compound	space group	method	remark	heat of formation [eV/atom]
SiCP<sub>2</sub>	Pmn2<sub>1</sub>, orthorhombic	r2SCAN+D3(BJ)	-	0.4
Mn<sub>2</sub>AlB<sub>2</sub> MAB phase	-	r2SCAN meta-GGA	doubtful: it includes the strain energy of another functional's geometry	-0.3